DFT results

MnCo2 (space group P-3m1) by PET-OMat-S (machine-learned potential) → volume 10 Å³ per atom
GeSiO4 (space group Cmmm), +2% biaxial strain in the (100) plane, other dimensions held by GGA-PBE → theoretical smallest direct gap 2.233 eV
InCu (space group P4/mmm) by PET-OMAD-S (machine-learned potential) → volume 17 Å³ per atom
TiCo6Ge3Si3 (space group P6mm) by PET-OMat-S (machine-learned potential) → shear modulus (Hill average) 109.9 GPa, Young's modulus (Hill average) 275.1 GPa, elastic constant C11 314.7 GPa, elastic constant C12 95.42 GPa, elastic constant C13 104.8 GPa, elastic constant C33 438.3 GPa
TiCrC2 (space group R-3m), -3.6% uniaxial strain along [0001], other dimensions held by PET-OMat-S (machine-learned potential) → lowest optical phonon at the zone centre (negative if imaginary) 174.6 cm⁻¹
Mn3Fe2Ni (space group Pmm2) by GGA-PBE (remark: doubtful) → net magnetic moment 0.4 μB per atom
WMo2VSe8 (space group P-6m2) by PBE+D3(BJ) → density of states within about 0.4 eV of the Fermi level 0.173 states/eV per atom, spin polarisation near the Fermi level -21.56 %, largest spin moment on one atom 0.789 μB
RuPd2NiGe2 (space group P-4m2), -0.5% biaxial strain in the (001) plane by PET-MAD-S 1.6 (machine-learned potential) → volume 14 Å³ per atom
GeSi2 (space group I-4m2), +1% biaxial strain in the (001) plane, other dimensions held by GGA-PBEsol → energy relative to the unstrained cell 2.529 meV/atom, mean in-plane stress, positive in tension 1.921 GPa
ordered HgS0.8Te0.2 (space group I-4m2) by r²SCAN0 → theoretical smallest direct gap 0.604 eV
Ni2H (space group R-3m), +1% uniaxial strain along [0001] by DFT-LDA → theoretical band gap 0.0 eV
ZrGePbO6 (space group P2) by GGA-PBE (remark: doubtful) → hole mass (harmonic mean over directions) 4.026 m_e